Calculated properties

With r²SCAN+rVV10, we obtain for β-W(100) deposited on TiRe(100) a work of separation W_sep of 6.42 J/m², a shortest film–substrate distance of 2.55 Å and a ΔΦ (W relative to TiRe) of 0.529 eV.
With r²SCAN+rVV10, we obtain for Pm-3m K3OI(100) on I-4 Cu2ZnSnS4(100) a work of separation W_sep of 1.27 J/m², a shortest film–substrate distance of 1.69 Å and an interfacial dipole shift of -3.29 eV.
Calculations on copper(111) deposited on copper indium sulfide (101) with r²SCAN+rVV10 yield a shortest film–substrate distance of 2.24 Å and an interfacial dipole shift of -0.173 eV.
With r²SCAN+rVV10, we obtain for lithium(100) deposited on Ti5Si4(101) a work of separation W_sep of 2.07 J/m², a shortest film–substrate distance of 2.47 Å and a ΔΦ (Li relative to Ti5Si4) of -1.66 eV.